Relaxed structures from a DFT study of Zn on Si's site in SiC (F-43m)

They can include metastable forms and reference structures, such as a clean host or a free molecule. Learned potentials proposed many of the starting structures, and made any amorphous part.

A periodic cell (C108Si107Zn, charge -2), relaxed in HSE06:
216
Lattice="0 13.0701 0 -13.0701 0 0 0 0 13.0701" pbc="T T T"
Si -8.713 0 0
Si -4.357 0 0.001
Si 0 0 0
Si -10.891 2.179 0
Si -6.529 2.185 0.006
Si -8.706 4.363 0.006
Si -4.333 4.363 0.007
Si -10.892 6.535 0.001
Si -2.185 6.511 0.007
Si -6.528 6.559 0.007
Si -4.381 8.707 0.007
Si -0.007 8.708 0.006
Si -10.892 10.891 0
Si -2.184 10.885 0.006
C -3.179 5.357 1
C -5.535 7.713 1
C -11.976 1.084 1.088
C -7.626 1.088 1.088
C -3.267 1.089 1.089
C -1.069 3.247 1.091
C -9.804 3.266 1.088
C -5.446 3.268 1.089
C -11.981 5.445 1.089
C -7.624 5.446 1.089
C -9.802 7.625 1.089
C -1.09 7.624 1.089
C -11.979 9.804 1.088
C -7.644 9.823 1.091
C -3.267 9.802 1.089
C -9.808 11.986 1.088
C -5.446 11.981 1.089
C -1.087 11.982 1.088
Si -10.892 0 2.178
Si -6.534 0 2.178
Si -2.18 0 2.178
Si -13.065 2.174 2.175
Si -8.718 2.173 2.181
Si -4.357 2.189 2.179
Si -10.892 4.358 2.178
Si -6.528 4.363 2.203
Si -2.185 4.363 2.154
Si -8.703 6.535 2.179
Zn -4.357 6.535 2.178
Si -0.011 6.535 2.178
Si -10.892 8.712 2.178
Si -6.528 8.707 2.154
Si -2.185 8.707 2.203
Si -13.065 10.896 2.181
Si -8.718 10.896 2.175
Si -4.357 10.881 2.178
C -9.808 1.083 3.268
C -5.447 1.089 3.268
C -1.087 1.088 3.269
C -7.645 3.247 3.266
C -11.98 3.266 3.269
C -3.267 3.268 3.268
C -9.803 5.445 3.268
C -1.09 5.446 3.268
C -11.981 7.625 3.268
C -7.623 7.624 3.268
C -9.804 9.804 3.269
C -5.446 9.802 3.268
C -1.069 9.823 3.266
C -11.976 11.986 3.268
C -7.626 11.982 3.269
C -3.267 11.981 3.268
C -5.535 5.357 3.356
C -3.179 7.713 3.356
Si -4.332 8.707 4.35
Si -8.713 -0.001 4.357
Si -4.357 0 4.356
Si 0 0 4.357
Si -10.892 2.179 4.357
Si -6.537 2.182 4.358
Si -2.184 2.185 4.351
Si -8.71 4.355 4.359
Si -4.381 4.363 4.35
Si -0.007 4.363 4.351
Si -10.892 6.535 4.356
Si -6.528 6.51 4.35
Si -2.185 6.559 4.35
Si -8.706 8.707 4.351
Si -0.003 8.715 4.358
Si -10.891 10.891 4.356
Si -6.529 10.884 4.351
Si -2.177 10.888 4.358
C -11.981 1.089 5.447
C -7.627 1.086 5.449
C -3.266 1.088 5.448
C -9.806 3.264 5.449
C -1.089 3.267 5.446
C -11.98 5.444 5.448
C -3.267 5.445 5.445
C -9.804 7.626 5.448
C -5.446 7.624 5.445
C -11.978 9.805 5.449
C -7.624 9.803 5.446
C -9.803 11.981 5.447
C -5.447 11.982 5.448
C -1.086 11.984 5.449
C -5.445 3.247 5.466
C -7.645 5.447 5.466
C -1.069 7.623 5.466
C -3.269 9.823 5.466
Si -10.892 0 6.535
Si -6.535 -0.001 6.535
Si -2.178 0 6.535
Si -8.713 2.178 6.535
Si -4.36 2.173 6.54
Si -0.002 2.18 6.533
Si -10.892 4.357 6.535
Si -6.537 4.355 6.532
Si -2.184 4.363 6.528
Si -13.065 6.538 6.54
Si -8.718 6.532 6.54
Si -4.357 6.535 6.524
Si -10.891 8.713 6.535
Si -6.529 8.707 6.528
Si -2.177 8.715 6.531
Si -8.711 10.89 6.533
Si -4.354 10.896 6.54
Si 0 10.892 6.535
C -9.804 1.088 7.625
C -5.447 1.083 7.63
C -1.088 1.089 7.624
C -11.981 3.266 7.624
C -7.627 3.264 7.627
C -3.266 3.266 7.626
C -9.808 5.445 7.63
C -5.447 5.445 7.624
C -1.087 5.444 7.626
C -11.975 7.625 7.63
C -7.626 7.626 7.626
C -3.267 7.625 7.624
C -9.803 9.804 7.624
C -5.447 9.804 7.626
C -1.086 9.805 7.627
C -11.98 11.982 7.625
C -7.626 11.981 7.624
C -3.267 11.986 7.63
Si -8.713 0 8.713
Si -4.357 0 8.713
Si 0 0 8.713
Si -10.892 2.179 8.713
Si -6.535 2.179 8.714
Si -2.178 2.179 8.713
Si -8.713 4.357 8.714
Si -4.357 4.358 8.713
Si 0 4.357 8.713
Si -10.892 6.535 8.713
Si -6.534 6.535 8.714
Si -2.18 6.535 8.713
Si -8.713 8.713 8.713
Si -4.357 8.712 8.713
Si 0 8.713 8.714
Si -10.892 10.891 8.713
Si -6.535 10.891 8.713
Si -2.178 10.891 8.714
C -11.98 1.088 9.802
C -7.626 1.089 9.803
C -3.267 1.084 9.797
C -9.803 3.266 9.803
C -5.447 3.266 9.801
C -1.086 3.265 9.8
C -11.976 5.445 9.797
C -7.626 5.444 9.801
C -3.267 5.445 9.803
C -9.808 7.625 9.797
C -5.446 7.625 9.803
C -1.087 7.626 9.801
C -11.981 9.804 9.803
C -7.627 9.805 9.8
C -3.266 9.804 9.801
C -9.803 11.982 9.802
C -5.447 11.986 9.797
C -1.088 11.981 9.803
Si -10.892 0 10.892
Si -6.535 0 10.892
Si -2.178 0 10.892
Si -8.711 2.18 10.894
Si -4.354 2.174 10.887
Si 0 2.179 10.892
Si -10.891 4.357 10.892
Si -6.529 4.362 10.899
Si -2.177 4.355 10.895
Si -13.065 6.532 10.887
Si -8.718 6.538 10.887
Si -4.357 6.535 10.903
Si -10.892 8.713 10.892
Si -6.537 8.715 10.895
Si -2.184 8.708 10.899
Si -8.713 10.891 10.892
Si -4.36 10.896 10.887
Si -0.002 10.89 10.894
C -9.803 1.089 11.98
C -5.447 1.088 11.979
C -1.086 1.086 11.978
C -3.269 3.247 11.961
C -11.978 3.265 11.978
C -7.625 3.267 11.981
C -9.804 5.444 11.979
C -5.446 5.446 11.981
C -1.069 5.447 11.961
C -11.98 7.626 11.979
C -7.645 7.623 11.961
C -3.267 7.625 11.982
C -9.805 9.805 11.978
C -5.444 9.823 11.961
C -1.089 9.803 11.981
C -11.981 11.981 11.98
C -7.627 11.984 11.978
C -3.266 11.982 11.979
Si -2.177 2.182 13.069
Si -0.003 4.355 13.068
Si -8.71 8.715 13.068
Si -6.537 10.888 13.068

A periodic cell (C108Si107Zn, charge -1, net moment 1 μB), relaxed in HSE06:
216
Lattice="0 13.0701 0 -13.0701 0 0 0 0 13.0701" pbc="T T T"
Si -8.715 -0.001 -0.001
Si -0.001 0.001 0.001
Si -10.892 2.179 0.001
Si -6.539 2.177 0.002
Si -2.18 2.178 0.002
Si -8.711 4.36 0.004
Si 0.001 4.358 0.002
Si -10.89 6.536 0
Si 0.001 8.717 0.002
Si -10.891 10.893 -0.001
Si -2.182 10.889 0.004
Si -4.358 13.069 0
C -3.148 5.326 0.97
C -5.522 7.701 0.985
C -11.98 1.088 1.089
C -7.628 1.086 1.088
C -3.268 1.089 1.09
C -9.805 3.266 1.088
C -5.454 3.262 1.091
C -1.078 3.257 1.09
C -11.981 5.447 1.09
C -7.625 5.444 1.088
C -9.802 7.625 1.088
C -1.084 7.632 1.091
C -11.978 9.806 1.088
C -7.639 9.818 1.086
C -3.266 9.803 1.088
C -9.807 11.985 1.088
C -5.446 11.981 1.088
C -1.087 11.983 1.088
Si -10.892 0 2.18
Si -13.064 2.173 2.183
Si -8.721 2.171 2.181
Si -4.358 2.181 2.18
Si -2.167 4.345 2.203
Si -10.89 4.357 2.18
Si -6.542 4.353 2.199
Si -8.706 6.534 2.177
Si -0.003 6.537 2.18
Zn -4.412 6.59 2.234
Si -10.89 8.713 2.178
Si -6.53 8.708 2.154
Si -2.175 8.72 2.199
Si -13.063 10.899 2.181
Si -8.717 10.895 2.176
Si -4.356 10.884 2.177
Si -6.535 13.068 2.178
Si -2.179 13.069 2.18
C -9.808 1.083 3.269
C -5.447 1.089 3.269
C -1.088 1.087 3.271
C -7.646 3.245 3.267
C -11.979 3.266 3.271
C -3.269 3.262 3.275
C -5.522 5.342 3.344
C -9.802 5.445 3.268
C -1.084 5.447 3.275
C -11.981 7.625 3.269
C -7.619 7.621 3.264
C -3.164 7.701 3.344
C -9.802 9.803 3.268
C -5.442 9.797 3.264
C -1.067 9.824 3.267
C -11.975 11.986 3.269
C -7.624 11.98 3.268
C -3.267 11.981 3.268
Si -13.068 -0.001 4.359
Si -10.891 2.176 4.359
Si -6.538 2.178 4.36
Si -2.18 2.177 4.36
Si -8.713 4.352 4.358
Si -4.377 4.353 4.364
Si 0.001 4.359 4.36
Si -10.89 6.535 4.357
Si -6.53 6.51 4.352
Si -2.175 6.556 4.364
Si -8.705 8.707 4.351
Si -4.332 8.708 4.352
Si 0 8.717 4.36
Si -10.889 10.891 4.357
Si -6.529 10.884 4.351
Si -2.174 10.891 4.358
Si -8.713 13.068 4.357
Si -4.357 13.068 4.357
C -11.981 1.089 5.449
C -7.627 1.085 5.449
C -3.267 1.086 5.45
C -9.806 3.264 5.45
C -1.088 3.266 5.448
C -11.978 5.445 5.45
C -3.266 5.444 5.446
C -9.802 7.625 5.446
C -5.443 7.621 5.441
C -11.977 9.805 5.449
C -7.623 9.801 5.444
C -9.802 11.98 5.447
C -5.446 11.98 5.446
C -1.086 11.984 5.45
C -5.445 3.245 5.468
C -7.639 5.443 5.461
C -1.067 7.624 5.468
C -3.265 9.818 5.461
Si -10.891 -0.001 6.535
Si -2.177 -0.001 6.537
Si -8.714 2.177 6.536
Si -4.359 2.171 6.543
Si 0 2.179 6.536
Si -10.891 4.356 6.537
Si -6.537 4.352 6.535
Si -2.182 4.36 6.532
Si -13.063 6.538 6.543
Si -8.717 6.532 6.538
Si -4.356 6.534 6.527
Si -10.889 8.713 6.535
Si -6.529 8.707 6.527
Si -2.174 8.715 6.535
Si -13.068 10.892 6.536
Si -8.711 10.889 6.532
Si -4.354 10.895 6.538
Si -6.535 13.068 6.535
C -9.804 1.088 7.626
C -5.447 1.083 7.63
C -1.089 1.09 7.626
C -11.982 3.267 7.626
C -7.628 3.264 7.627
C -3.267 3.266 7.627
C -9.807 5.445 7.629
C -5.446 5.445 7.624
C -1.087 5.445 7.627
C -11.975 7.625 7.63
C -7.624 7.625 7.623
C -3.267 7.625 7.624
C -9.802 9.804 7.623
C -5.446 9.803 7.623
C -1.086 9.806 7.627
C -11.98 11.982 7.626
C -7.625 11.98 7.623
C -3.267 11.985 7.629
Si -8.714 -0.001 8.713
Si -4.358 0 8.713
Si 0 0.001 8.714
Si -10.892 2.178 8.714
Si -6.537 2.176 8.713
Si -2.179 2.179 8.714
Si -8.715 4.356 8.713
Si -4.358 4.357 8.712
Si -0.001 4.357 8.714
Si -10.892 6.536 8.713
Si -6.535 6.535 8.712
Si -2.179 6.536 8.712
Si -13.068 8.715 8.713
Si -8.713 8.713 8.711
Si -4.357 8.713 8.712
Si -10.891 10.892 8.713
Si -6.535 10.891 8.711
Si -2.177 10.893 8.713
C -11.982 1.09 9.803
C -7.627 1.089 9.802
C -3.267 1.088 9.801
C -9.805 3.267 9.803
C -5.449 3.266 9.801
C -1.089 3.267 9.804
C -11.98 5.445 9.801
C -7.628 5.445 9.799
C -3.268 5.447 9.803
C -9.808 7.625 9.796
C -5.447 7.625 9.802
C -1.088 7.627 9.801
C -11.981 9.805 9.802
C -7.627 9.805 9.798
C -3.267 9.806 9.799
C -9.804 11.982 9.802
C -5.447 11.986 9.796
C -1.089 11.983 9.803
Si -10.892 0.001 10.892
Si -6.537 -0.001 10.89
Si -2.179 0.001 10.893
Si -8.715 2.179 10.892
Si -4.362 2.173 10.886
Si -0.001 2.179 10.893
Si -10.892 4.357 10.893
Si -6.539 4.359 10.891
Si -2.18 4.358 10.891
Si -13.064 6.54 10.886
Si -8.721 6.538 10.884
Si -4.358 6.537 10.895
Si -10.891 8.715 10.89
Si -6.538 8.717 10.892
Si -2.18 8.717 10.891
Si -8.714 10.892 10.89
Si -4.359 10.899 10.884
Si 0 10.893 10.892
C -9.805 1.09 11.98
C -5.449 1.087 11.98
C -1.089 1.09 11.981
C -11.982 3.267 11.981
C -7.627 3.266 11.98
C -3.269 3.257 11.97
C -9.805 5.445 11.979
C -5.454 5.447 11.976
C -1.078 5.447 11.97
C -11.979 7.627 11.98
C -7.646 7.624 11.958
C -3.269 7.632 11.976
C -9.806 9.806 11.978
C -5.445 9.824 11.958
C -1.088 9.805 11.98
C -11.982 11.983 11.98
C -7.628 11.984 11.978
C -3.267 11.983 11.979
Si -4.381 4.345 13.058
Si -6.542 6.556 13.066
Si -2.167 6.559 13.058
Si -8.713 8.715 13.066
Si -4.377 8.72 13.066
Si -6.537 10.891 13.066

A periodic cell (C108Si107Zn, net moment 2 μB), relaxed in HSE06:
216
Lattice="0 13.0701 0 -13.0701 0 0 0 0 13.0701" pbc="T T T"
Si -4.355 0.001 -0.001
Si -2.18 2.178 0
Si -10.891 6.537 -0.001
Si -2.178 6.536 0
Si -8.713 8.712 0
Si -4.356 8.714 0
Si -0.002 8.714 0.003
Si -2.178 10.89 0.003
C -12.058 1.198 0.98
C -9.693 11.902 0.98
C -7.615 1.096 1.083
C -3.266 1.089 1.09
C -9.796 3.277 1.082
C -5.441 3.271 1.087
C -1.097 3.276 1.086
C -11.981 5.447 1.089
C -3.269 5.448 1.088
C -7.621 5.451 1.087
C -9.803 7.625 1.09
C -5.444 7.623 1.088
C -1.092 7.622 1.09
C -11.986 9.803 1.094
C -7.615 9.795 1.086
C -3.269 9.8 1.09
C -5.445 11.981 1.089
C -1.088 11.976 1.094
Si -6.533 0.002 2.177
Si -8.691 2.201 2.163
Si -4.355 2.179 2.178
Si -0.01 2.187 2.192
Si -10.89 4.359 2.177
Si -6.525 4.367 2.175
Si -2.183 4.362 2.182
Si -8.713 6.537 2.178
Si -4.357 6.535 2.179
Si -0.001 6.536 2.179
Si -10.893 8.716 2.18
Si -6.53 8.709 2.182
Si -2.187 8.705 2.182
Si -8.704 10.882 2.193
Si -4.356 10.891 2.179
Si -0.012 10.879 2.205
Zn -10.939 13.025 2.224
Si -2.176 13.069 2.18
C -5.445 1.089 3.267
C -1.088 1.085 3.272
C -9.693 1.199 3.347
C -11.983 3.272 3.269
C -7.606 3.286 3.266
C -3.268 3.267 3.269
C -9.802 5.447 3.267
C -5.442 5.449 3.268
C -1.091 5.447 3.269
C -11.982 7.624 3.269
C -7.624 7.624 3.269
C -3.274 7.618 3.269
C -9.807 9.803 3.272
C -5.445 9.801 3.269
C -1.112 9.78 3.272
C -7.62 11.979 3.269
C -3.267 11.979 3.269
C -12.069 11.892 3.357
Si -4.356 -0.001 4.357
Si -10.906 2.188 4.367
Si -6.532 2.181 4.355
Si -2.178 2.175 4.358
Si -8.711 4.36 4.355
Si -4.356 4.357 4.357
Si -0.003 4.36 4.36
Si -10.893 6.536 4.357
Si -6.535 6.535 4.357
Si -2.182 6.534 4.359
Si -8.717 8.714 4.359
Si -4.358 8.71 4.359
Si -0.006 8.71 4.363
Si -10.918 10.879 4.369
Si -6.532 10.889 4.36
Si -2.182 10.886 4.363
Si -0.012 13.043 4.369
Si -8.704 13.056 4.367
C -11.986 1.085 5.445
C -3.269 1.089 5.448
C -5.445 3.268 5.447
C -1.09 3.267 5.447
C -11.982 5.447 5.447
C -7.623 5.447 5.447
C -3.269 5.444 5.448
C -9.803 7.622 5.448
C -5.448 7.623 5.448
C -7.625 9.802 5.447
C -9.807 11.976 5.445
C -5.445 11.979 5.447
C -7.615 1.092 5.453
C -9.8 3.277 5.454
C -1.094 7.619 5.451
C -11.985 9.779 5.469
C -3.273 9.798 5.451
C -1.112 11.977 5.469
Si -8.713 2.179 6.537
Si -4.356 2.179 6.535
Si -0.002 2.175 6.535
Si -10.895 4.362 6.54
Si -6.535 4.357 6.534
Si -2.179 4.356 6.536
Si -8.713 6.536 6.535
Si -4.358 6.534 6.536
Si -0.003 6.534 6.538
Si -10.896 8.705 6.544
Si -6.536 8.712 6.536
Si -2.181 8.711 6.538
Si -8.717 10.89 6.535
Si -4.358 10.889 6.538
Si -0.006 10.886 6.539
Si -10.893 13.068 6.533
Si -6.53 13.067 6.54
Si -2.187 13.066 6.544
C -9.803 1.089 7.623
C -5.444 1.09 7.625
C -1.092 1.089 7.626
C -11.983 3.267 7.624
C -7.623 3.269 7.623
C -3.268 3.267 7.624
C -9.802 5.448 7.625
C -5.446 5.446 7.624
C -1.091 5.444 7.626
C -11.983 7.617 7.631
C -7.625 7.624 7.625
C -3.27 7.622 7.626
C -9.803 9.8 7.626
C -5.448 9.801 7.626
C -1.094 9.798 7.63
C -11.982 11.979 7.624
C -7.624 11.979 7.624
C -3.274 11.979 7.631
Si -8.713 0 8.712
Si -4.357 -0.001 8.714
Si -0.001 -0.001 8.712
Si -10.891 2.179 8.712
Si -6.533 2.18 8.711
Si -2.178 2.179 8.713
Si -8.712 4.359 8.711
Si -4.356 4.357 8.713
Si -0.001 4.357 8.713
Si -10.893 6.535 8.713
Si -6.535 6.536 8.713
Si -2.179 6.534 8.714
Si -8.713 8.713 8.713
Si -4.358 8.712 8.714
Si -0.003 8.71 8.714
Si -10.893 10.891 8.712
Si -6.535 10.891 8.713
Si -2.182 10.889 8.714
C -11.981 1.09 9.802
C -7.621 1.091 9.798
C -3.269 1.09 9.801
C -9.8 3.271 9.798
C -5.445 3.269 9.801
C -1.09 3.268 9.801
C -11.982 5.45 9.799
C -7.623 5.447 9.801
C -3.268 5.446 9.803
C -9.802 7.623 9.8
C -5.446 7.624 9.803
C -1.091 7.623 9.804
C -11.982 9.801 9.801
C -7.623 9.802 9.802
C -3.269 9.801 9.804
C -9.802 11.981 9.802
C -5.442 11.98 9.799
C -1.091 11.98 9.801
Si -10.89 0.002 10.89
Si -6.525 0.004 10.881
Si -13.068 2.181 10.889
Si -8.708 2.184 10.884
Si -4.354 2.18 10.89
Si -10.888 4.367 10.881
Si -6.532 4.36 10.889
Si -2.178 4.357 10.891
Si -8.712 6.538 10.889
Si -4.356 6.536 10.891
Si -0.001 6.535 10.891
Si -10.895 8.709 10.887
Si -6.535 8.714 10.891
Si -2.179 8.713 10.893
Si -8.711 10.893 10.889
Si -4.356 10.891 10.891
Si -0.003 10.889 10.888
Si -2.183 13.067 10.887
C -9.796 1.096 11.971
C -5.441 1.091 11.977
C -1.097 1.092 11.972
C -11.979 3.286 11.962
C -7.621 3.271 11.977
C -3.266 3.269 11.979
C -5.445 5.447 11.98
C -1.09 5.447 11.98
C -9.8 5.451 11.977
C -11.983 7.624 11.981
C -7.623 7.625 11.979
C -3.268 7.624 11.981
C -9.8 9.795 11.972
C -5.445 9.802 11.98
C -1.09 9.802 11.981
C -11.982 11.979 11.976
C -7.606 11.982 11.962
C -3.268 11.979 11.981
Si -8.691 0.015 13.047
Si -10.878 2.201 13.047
Si -6.527 2.184 13.065
Si -13.068 4.36 13.067
Si -8.708 4.365 13.065
Si -4.354 4.359 13.068
Si -6.533 6.538 13.068
Si -10.906 10.882 13.06
Si -6.532 10.893 13.067
Si -0.01 13.057 13.061

A periodic cell (C108Si107Zn, charge +1, net moment 3 μB), relaxed in HSE06:
216
Lattice="0 13.0701 0 -13.0701 0 0 0 0 13.0701" pbc="T T T"
Si -8.715 -0.001 0.001
Si -10.891 2.176 0.002
Si -6.537 2.177 0.006
Si -2.173 2.173 0.007
Si -13.061 4.352 0.009
Si -8.722 4.361 0.009
Si -4.357 4.357 0.005
Si -10.892 6.537 0.002
Si -6.541 6.541 0.007
Si -2.177 6.537 0.006
Si -8.716 8.716 0.002
Si -4.361 8.722 0.009
Si 0.001 8.715 0.001
Si -10.892 10.892 0.001
Si -6.537 10.892 0.002
Si -2.176 10.891 0.002
Si -13.068 13.068 0.002
Si -4.352 13.061 0.009
C -11.98 1.088 1.09
C -7.626 1.087 1.09
C -3.266 1.087 1.091
C -9.805 3.266 1.092
C -5.446 3.267 1.089
C -1.087 3.266 1.091
C -11.978 5.447 1.092
C -7.626 5.447 1.091
C -3.267 5.446 1.089
C -9.803 7.625 1.09
C -5.447 7.626 1.091
C -1.087 7.626 1.09
C -11.981 9.803 1.09
C -7.625 9.803 1.09
C -3.266 9.805 1.092
C -9.803 11.981 1.09
C -5.447 11.978 1.092
C -1.088 11.98 1.09
Si -10.892 -0.001 2.178
Si -13.068 2.176 2.179
Si -8.716 2.176 2.178
Si -4.357 2.177 2.178
Si -10.892 4.357 2.178
Si -6.537 4.357 2.178
Si -2.177 4.357 2.178
Si -13.068 6.537 2.178
Si -8.716 6.537 2.179
Si -4.357 6.537 2.178
Si -10.892 8.715 2.178
Si -6.537 8.716 2.179
Si -2.176 8.716 2.178
Si -8.715 10.892 2.178
Si -4.357 10.892 2.178
Si 0.001 10.892 2.178
Si -6.537 13.068 2.178
Si -2.176 13.068 2.179
C -9.803 1.088 3.267
C -5.447 1.087 3.265
C -1.087 1.087 3.266
C -11.978 3.266 3.265
C -7.626 3.266 3.265
C -3.267 3.267 3.267
C -9.805 5.447 3.265
C -5.446 5.446 3.267
C -1.087 5.447 3.265
C -11.98 7.625 3.267
C -7.626 7.626 3.266
C -3.266 7.626 3.265
C -9.803 9.803 3.267
C -5.447 9.805 3.265
C -1.088 9.803 3.267
C -11.981 11.981 3.267
C -7.625 11.98 3.267
C -3.266 11.978 3.265
Si -6.541 2.173 4.349
Si -13.061 4.361 4.348
Si -8.722 4.352 4.348
Si -2.173 6.541 4.349
Si -4.352 8.722 4.348
Si -4.361 13.061 4.348
Si 0.001 -0.001 4.356
Si -10.892 2.176 4.354
Si -2.177 2.177 4.351
Si -4.357 4.357 4.352
Si -10.891 6.537 4.354
Si -6.537 6.537 4.351
Si -13.068 8.716 4.354
Si -8.715 8.715 4.356
Si -10.892 10.892 4.355
Si -6.537 10.891 4.354
Si -2.176 10.892 4.354
Si -8.716 13.068 4.354
C -11.98 1.087 5.444
C -7.626 1.087 5.444
C -3.263 1.076 5.433
C -9.805 3.266 5.444
C -5.449 3.265 5.44
C -1.077 3.263 5.433
C -11.979 5.447 5.444
C -3.265 5.449 5.44
C -7.637 5.45 5.433
C -9.804 7.626 5.444
C -5.45 7.637 5.433
C -1.087 7.626 5.444
C -11.98 9.803 5.445
C -7.626 9.804 5.444
C -3.266 9.805 5.444
C -9.803 11.98 5.445
C -5.447 11.979 5.444
C -1.087 11.98 5.444
Si -13.064 2.177 6.533
Si -8.721 2.173 6.53
Si -4.375 2.155 6.512
Si -6.558 4.339 6.512
Si -10.892 4.357 6.533
Si -2.155 4.374 6.512
Si -13.063 6.541 6.53
Si -8.719 6.537 6.533
Si -4.339 6.558 6.512
Si -10.891 8.716 6.533
Si -6.537 8.719 6.533
Si -2.173 8.721 6.53
Si -13.068 10.892 6.533
Si -8.716 10.891 6.533
Si -4.357 10.892 6.533
Si -10.892 13.068 6.533
Si -6.541 13.063 6.53
Si -2.177 13.064 6.533
C -3.164 3.164 7.52
C -5.55 5.55 7.52
C -9.805 1.087 7.623
C -5.449 1.084 7.621
C -1.077 1.076 7.62
C -11.981 3.267 7.624
C -7.63 3.265 7.621
C -9.803 5.446 7.624
C -1.084 5.449 7.621
C -11.979 7.626 7.623
C -7.637 7.637 7.62
C -3.265 7.63 7.621
C -9.805 9.805 7.623
C -5.446 9.803 7.624
C -1.087 9.805 7.623
C -11.978 11.978 7.623
C -7.626 11.979 7.623
C -3.267 11.981 7.624
Si -10.892 2.177 8.713
Si -6.558 2.155 8.696
Si -2.155 2.155 8.731
Si -13.065 4.357 8.713
Si -8.718 4.357 8.713
Zn -4.357 4.357 8.713
Si -10.892 6.537 8.713
Si -6.558 6.558 8.731
Si -2.155 6.558 8.696
Si -13.061 8.722 8.709
Si -8.722 8.722 8.718
Si -4.357 8.718 8.713
Si -10.892 10.892 8.713
Si -6.537 10.892 8.713
Si -2.177 10.892 8.713
Si -13.061 13.061 8.718
Si -8.722 13.061 8.709
Si -4.357 13.065 8.713
C -11.979 1.087 9.804
C -7.637 1.076 9.807
C -3.265 1.084 9.805
C -9.803 3.267 9.803
C -1.084 3.265 9.805
C -11.981 5.446 9.803
C -7.63 5.449 9.805
C -9.805 7.626 9.804
C -5.449 7.63 9.805
C -1.077 7.637 9.807
C -11.978 9.805 9.804
C -7.626 9.805 9.804
C -3.267 9.803 9.803
C -9.805 11.978 9.804
C -5.446 11.981 9.803
C -1.087 11.979 9.804
C -5.55 3.164 9.907
C -3.164 5.55 9.907
Si -13.063 2.173 10.897
Si -8.719 2.177 10.894
Si -4.339 2.155 10.915
Si -2.155 4.339 10.915
Si -10.892 4.357 10.893
Si -6.558 4.374 10.915
Si -13.064 6.537 10.894
Si -8.721 6.541 10.897
Si -4.375 6.558 10.915
Si -10.892 8.716 10.894
Si -6.541 8.721 10.897
Si -2.177 8.719 10.894
Si -13.068 10.891 10.894
Si -8.716 10.892 10.894
Si -4.357 10.892 10.893
Si -10.891 13.068 10.894
Si -6.537 13.064 10.894
Si -2.173 13.063 10.897
C -9.804 1.087 11.983
C -5.45 1.076 11.994
C -1.087 1.087 11.983
C -11.979 3.266 11.983
C -7.637 3.263 11.994
C -3.265 3.265 11.986
C -9.805 5.447 11.983
C -5.449 5.449 11.986
C -1.077 5.45 11.994
C -11.98 7.626 11.983
C -7.626 7.626 11.983
C -3.263 7.637 11.994
C -9.803 9.803 11.982
C -5.447 9.805 11.983
C -1.087 9.804 11.983
C -11.98 11.98 11.982
C -7.626 11.98 11.983
C -3.266 11.979 11.983
